Crystal & System & Theory & Remark & ⁶⁷Zn C_Q [MHz] \\
\hline
amorphous InGaZnO4 & Zn atom (bonded to 5 O; 3.75 Å from the defect) at interstitial H (charge -1; as a hydroxyl; nearest metals Zn at 2.3 Å, Zn at 2.5 Å, Ga at 2.6 Å, Zn at 2.6 Å and Ga at 2.7 Å) & HSE06 on r²SCAN geometries & such values missed their lab check; a learned potential made the glass; metals trap two of the electrons, and in HSE06 such forms are almost never as stable as charge +1 & -15.4 \\